Calculated properties

| Formula | Symmetry | Functional | Result |
|---|---|---|---|
| Y3Co2Pd | P4/mmm, No. 123 | r²SCAN | Y 4d PDOS per atom integrated over occupied states 2.2; band center ε_4d − E_F of occupied Y states -1.92 eV; Co 3d PDOS per atom integrated over occupied states 7.8; band center ε_3d − E_F of occupied Co states -1.77 eV; Pd 4d PDOS per atom integrated over occupied states 9.3; band center ε_4d − E_F of occupied Pd states -3.44 eV |
| Gd4RuCd | F-43m, No. 216 | r²SCAN | average Bader volume per Gd atom 24.0 Å^3; average Bader volume per Ru atom 32.0 Å^3; average Bader volume per Cd atom 32.4 Å^3 |
| ScPtZn3 | Pm-3m, No. 221 | r²SCAN | elastic constant C11 153 GPa; elastic constant C12 103 GPa; elastic constant C44 89.1 GPa |
| Cu3Ag2Au3 | Immm, No. 71 | r²SCAN | L* value 86; CIELAB red-green coordinate a* 2; CIELAB b* 12; metric chroma C*_ab 12 |
| TiPTe | Immm, No. 71 | r²SCAN | Ti 3d PDOS at E_F (states/eV/Ti atom) 0.16; P 3p PDOS at E_F (states/eV/P atom) 0.041; Te 5s PDOS at E_F (states/eV/Te atom) 0.001; Te 5p PDOS at E_F (states/eV/Te atom) 0.082 |
| NaNpMo2O8 | I-4 | r2SCAN+U | ΔE_f -2.45 eV per atom |
| CaCu9Ge4 | I4/mcm, No. 140 | r²SCAN | plasma energy 3.44 eV; root mean square (RMS) electron velocity on the Fermi surface 5.97 ×10⁵ m/s; product of electrical resistivity ρ and carrier mean free path λ 26.3 ×10⁻¹⁶ Ω m²; smallest intraband plasma frequency 3.25 eV; plasma frequency along the direction where it is highest 3.53 eV; ρ_0λ along the best axis 24.6 ×10⁻¹⁶ Ω m² |
| Ta2Mo | Cmcm, No. 63 | r²SCAN | calculated bandgap 0.00 eV |
| MnTi(BO3)2 | R-3, No. 148 | r2SCAN+U | abs(C_Q) for Ti 7.67 MHz; highest pure quadrupole resonance frequency of titanium 1.64 MHz; B-site V_zz 2.76 ×10²¹ V/m²; B-site field-gradient asymmetry parameter 0.00; abs(C_Q) for B 2.71 MHz; highest pure quadrupole resonance frequency of boron 1.36 MHz |
| Sc3Co3Zn8 | Immm, No. 71 | r²SCAN | N(E_F) 0.50 per eV per atom |
| Y2Rh3Pt | R-3m | r²SCAN | N(E_F) with SOC 0.63 per eV per atom; E_coh with spin-orbit coupling 5.73 eV per atom |
| C7H5NO5Pb | P21/c, No. 14 | r2SCAN+rVV10 | elastic constant C44 4.7 GPa; elastic constant C55 3.6 GPa; elastic constant C66 18.3 GPa; elastic constant C15 6.3 GPa; elastic constant C25 2.2 GPa; elastic constant C35 0.5 GPa |
| C28H28CuN14 | P-1, No. 2 | HSE06 | calculated bandgap 3.40 eV |
| Zn(IO3)2·2H2O | P-1, No. 2 | HSE06 | calculated bandgap 4.77 eV |
| Bi3ReO8 | I213 | r²SCAN | dE_g/dP -109 meV/GPa; calculated dE_g/d ln V 4.58 eV; calculated rate of change of the minimum vertical gap with the natural logarithm of volume 5.05 eV; hydrostatic bulk modulus 41.8 GPa |
| LiFeInF6 | P42nm, No. 102 | r2SCAN+U | Fe–F nearest-neighbor distance 2.02 Å; Li–F nearest-neighbor distance 2.02 Å; In–F nearest-neighbor distance 2.07 Å |